Computed values

CaFe4C3 (P4/mmm) was studied in DFT-r2SCAN, where its magnetization M equals 0.0 Bohr magnetons per atom.
Within DFT-r2SCAN, La₃AgO₅ (P2₁/m, No. 11) is found to have a calculated smallest direct gap of 3.25 eV.
Within DFT-r2SCAN, Sr13La6O19 (R-3) is found to have a calculated smallest direct gap of 0.26 eV.
Within DFT-r2SCAN, ZrSnSe3 (Pnma) is found to have an enthalpy of formation of -1.1 eV per atom.
Within DFT-r2SCAN, CrVO(PO₄) (C2/c, No. 15) is found to have an atomic volume of 11 Å³/atom.
TiVN₂ (P4/mmm, No. 123) was studied in DFT-r2SCAN, where its atomic volume equals 9 Å³/atom.
Within r2SCAN+U+rVV10, Zn₂MnO₄ (Imma, No. 74) is found to have an atomic volume of 10 Å³/atom.
SrNiC (C2/m, No. 12) was studied in DFT-r2SCAN, where its atomic volume equals 18 Å³/atom.